| crystal | symmetry | case | method | charge-state transition level (1-/2-) referenced to the VBM [eV] | charge-state transition level (1-/2-) under the CBM [eV] |
|---|---|---|---|---|---|
| BaSr₂GaO₄F | I4/mcm | strontium vacancy | HSE06 | 1.11 | 4.62 |